| Crystal | Symmetry | Case | Functional | Result |
|---|---|---|---|---|
| 6H-FeBaO3 | - | Cl_O defect (site 2 of 2), sublattice concentration 1/18 | vdW-DF | density of states within about 0.4 eV of the Fermi level 0.288 states/eV per atom; spin polarisation near the Fermi level -92.21 %; net spin moment of the cell 18.99 μB; largest spin moment on one atom 3.545 μB |
| rhombohedral In5N4P | R3m, No. 160 | - | r²SCAN | density of states within about 0.2 eV of the Fermi level 0.060 states/eV per atom |
| GaHgTeI | - | Zn_Ga defect in a sheet, sublattice concentration 1/9 | r²SCAN | net spin moment of the cell 1 μB; largest spin moment on one atom 0.130 μB |
| Sr3GeN3 | R-3 | Sn substituting for Ge, 1 in 6 | r²SCAN | substitution energy 0.81 eV |
| GdTaO4 | P2/c | C substituting for O (3-fold site), 6.25% C | r²SCAN | net spin moment of the cell 30 μB; largest spin moment on one atom 6.956 μB |
| cubic PdBaP | P213, No. 198 | Pd_P^{0} defect, cell size N_atoms = 24 | r²SCAN | density of states within about 0.4 eV of the Fermi level 0.410 states/eV per atom |
| trigonal Al3PtIrW3 | P3, No. 143 | - | GGA-PBEsol | density of states within about 0.4 eV of the Fermi level 0.710 states/eV per atom |
| Cr3C | Pnma | (001) surface, 11.2 Å film | GGA-PBEsol | density of states within about 0.2 eV of the Fermi level 0.847 states/eV per atom |
| triclinic Pt2TiTa2Se10 | P1, No. 1 | Se_i^{0} defect, cell size N_atoms = 30 | HSE06+D3(BJ) | density of states within about 0.4 eV of the Fermi level 0.231 states/eV per atom |
| orthorhombic Hf3CP | Cmcm, No. 63 | B_C defect, sublattice concentration 1/6 | r²SCAN | substitution energy 1.03 eV |
| monoclinic Cu11Sb3 | Pm, No. 6 | - | vdW-DF2 | density of states within about 0.4 eV of the Fermi level 0.240 states/eV per atom |
| Pd5Al2 | C2/c | (001) surface, 10.7 Å film | r²SCAN | mean distance to the nearest neighbour 2.471 Å; distance between the film's outermost nuclei 9.649 Å; shortest distance between two atoms 2.371 Å |
| tetragonal Ag2MgBa3 | P4/mmm, No. 123 | (110) facet, 5.7 Å slab | r²SCAN | theoretical band gap 0.00 eV |
| CrIr2Rh | I-4m2 | - | HSE06 | theoretical band gap 0.00 eV |
| anatase (titanium dioxide) | - | Bi_Ti defect, sublattice concentration 1/10 | GGA-PBEsol | net spin moment of the cell 1 μB; largest spin moment on one atom 0.134 μB |
| rhombohedral polonium | - | (10-10) facet, 8.2 Å slab | TASK | work function 4.12 eV |